First-principles data

tetragonal zirconia, point defect Fe_Zr; DFT-r2SCAN (remark: this charge state isn't settled); net atomic charge of Fe from Bader analysis, defect charge state +6: 1.97 e; net atomic charge of Fe from Bader analysis, defect charge state +5: 2.01 e; net atomic charge of Fe from Bader analysis, defect charge state +3: 1.93 e; net atomic charge of Fe from Bader analysis, defect charge state -4: 0.68 e
ordered Ga0.25Al0.75P (#215), point defect Fe_Ga, alloy with an ordered atomic arrangement; DFT-r2SCAN; net atomic charge of Fe from Bader analysis, defect charge state 0: 0.96 e; net atomic charge of Fe from Bader analysis, defect charge state -1: 0.82 e
wurtzite beryllium oxide (#186), point defect Fe_i; DFT-r2SCAN; net atomic charge of Fe from Bader analysis, defect charge state +4: 1.74 e; net atomic charge of Fe from Bader analysis, defect charge state +1: 0.71 e; net atomic charge of Fe from Bader analysis, defect charge state 0: 0.07 e; net atomic charge of Fe from Bader analysis, defect charge state -2: -1.38 e; net atomic charge of Fe from Bader analysis, defect charge state -4: -1.57 e
unmodified α-Fe2O3(01-12) surface, top Fe atom (originally bonded to 5 O) carrying 1 hfac (the surface has 1 H on its O atoms), 1.35 nm^2 surface supercell; r2SCAN+rVV10; net Bader charge on the Fe atom: 1.85 e; Q_Bader(ligands, total): -0.78 e; Δz(Fe), outward positive: 0.15 Å; shortest iron–surface bond length: 1.85 Å; number of surface bonds retained by the Fe atom: 5